Calculated properties

HSE06 hybrid DFT predicts that MgBe3Se4 in P-43m has a computed bandgap of 3.63 eV.

PET-MAD-S 1.6 (machine-learned potential) gives ZrTi6Sn4 in R-3m an elastic stiffness constant C44 of 26.64 GPa, an isotropic Poisson ratio (VRH) of 0.387, a longitudinal wave velocity of the polycrystalline aggregate of 4.628 km s⁻¹, a polycrystalline transverse sound velocity of 1.989 km s⁻¹ and a Debye temperature from elastic constants of 249.6 K.

r2SCAN+D3(BJ) gives GaAl6NAs6 in Cm a computed minimum vertical band gap of 0.789 eV.

DFT (PBEsol) predicts that Be2Sn2P3Sb in C2 (remark: doubtful: the gap is so narrow that the bands may be inverted) has a directional harmonic mean hole mass ⟨1/m_h*⟩⁻¹ of 0.161 m0.

PET-OMat-S (machine-learned potential) gives AgAuAl in Cmcm a relative energy vs. Fmm2 ordering of -16.07 meV/atom.

DFT (PBEsol) predicts that chalcopyrite AgGaS2 in I-42d has an elastic stiffness constant C33 of 85.30 GPa, an elastic stiffness constant C44 of 25.64 GPa, an isotropic Poisson ratio (VRH) of 0.365, a longitudinal wave velocity of the polycrystalline aggregate of 4.587 km s⁻¹, a polycrystalline transverse sound velocity of 2.115 km s⁻¹ and a Debye temperature from elastic constants of 257.4 K. In experiments on it, the C33 is 75.8 GPa (tetragonal, single crystal, 298 K), the C44 is 24.1 GPa (tetragonal, single crystal, 298 K), the Poisson's ratio is 0.37 and the Debye temperature is 255 K (T → 0 K).

AM05 gives a sheet of HfZrTaS6 (+1.2% biaxial strain in its plane) (remark: doubtful) a vacuum work function of 5.29 eV.

DFT (PBEsol) predicts that Mn4Co3Fe in P4/mmm has a mass density of 8.559 g/cm^3, a mean distance to the closest neighbouring atom of 2.421 angstrom, a lattice parameter along the a axis of 2.797 angstrom, a length of lattice vector c of 11.22 angstrom and an average distance from the Fe site to its 8 nearest neighbors of 2.410 angstrom.

rMS-RPBEl gives FeCoPt4Ni4 in P4mm a DOS within ~0.2 eV of E_F of 0.904 states/eV per atom, a spin polarization around the Fermi energy of -55.73 % and a maximum atom-resolved spin moment of 3.018 μ_B.

HSE06+BSE predicts that Ruddlesden-Popper strontium orthostannate in I4/mmm (-3% uniaxial strain along [110], other dimensions held) has a n at 589 nm including e–h interaction of 2.011.

r2SCAN meta-GGA gives Co3Ga2SnGe in C2/c (no spin) a V/N of 13.8 Å³/atom.

r2SCAN meta-GGA predicts that MgZnHg2SeTe3 in Amm2 has a formation enthalpy of -0.54 eV atom⁻¹.